Computed values

Calculations on YLu5Ru4Ni2 in I4/mmm (at 4.5 GPa) with DFT-PBEsol yield a DOS within ~0.4 eV of EF of 0.508 states/eV per atom. With DFT-PBEsol, we obtain for FeGa4Al in I4/mcm, No. 140 (under uniaxial strain of +2% in the [110] direction) a DOS within ~0.4 eV of EF of 0.601 states/eV per atom, a spin polarization near EF of -15.71 %, a largest single-site spin moment (m_max) of 0.485 Bohr magnetons, a total energy per atom referenced to zero strain of 2.113 meV per atom and a uniaxial tensile stress (negative in compression) of 2.302 GPa. Calculations on ZrNiGe in Pnma, No. 62 (under uniaxial strain of -1% in the [010] direction) with DFT-PBEsol yield a DOS within ~0.4 eV of EF of 0.467 states/eV per atom, a total energy per atom referenced to zero strain of 0.858 meV per atom and a uniaxial tensile stress (negative in compression) of -1.813 GPa. Calculations on Y4BiTe3 in Fmmm, No. 69 with DFT (LDA) yield a DOS within ~0.4 eV of EF of 0.530 states/eV per atom. With rev-vdW-DF2, we obtain for NbW3S4Se4 in P-6m2, No. 187 (under biaxial strain of -2% in the (0001) plane) a DOS within ~0.4 eV of EF of 0.272 states/eV per atom, a total energy per atom referenced to zero strain of 12.54 meV per atom and a mean in-plane stress (negative in compression) of -4.943 GPa. With DFT (LDA), we obtain for CuSn2Zn3O6 in P4mm, No. 99 a DOS within ~0.4 eV of EF of 0.321 states/eV per atom. Calculations on ZrMo6P4 in P-6m2 with hybrid DFT (HSE06) yield a DOS within ~0.4 eV of EF of 0.500 states/eV per atom. With DFT-PBEsol, we obtain for SrPdFeAs2 in F222 (+2.4% uniaxial strain along [001]) a DOS within ~0.4 eV of EF of 0.585 states/eV per atom, a largest single-site spin moment (m_max) of 2.260 Bohr magnetons, a total energy per atom referenced to zero strain of 0.593 meV per atom and a uniaxial tensile stress (negative in compression) of 0.634 GPa. With r2SCAN+D3(BJ)+SOC, we obtain for Ti15Cd6Bi2As in Fmmm, No. 69 a DOS within ~0.4 eV of EF of 0.924 states/eV per atom. Calculations on NbMoSe4 in P-3m1, No. 164 (under uniaxial strain of -1% in the [11-20] direction) with r2SCAN+D3(BJ) yield a DOS within ~0.4 eV of EF of 0.380 states/eV per atom, a total energy per atom referenced to zero strain of 1.143 meV per atom and a uniaxial tensile stress (negative in compression) of -1.567 GPa. With r2SCAN+rVV10, we obtain for Cu2CdSnSe4 in C2, No. 5 a DOS within ~0.4 eV of EF of 0.444 states/eV per atom. Calculations on ZrVMo2N4 in P2/m (P2/m order with 67% unlike pairs) with N12 yield a DOS within ~0.4 eV of EF of 0.472 states/eV per atom.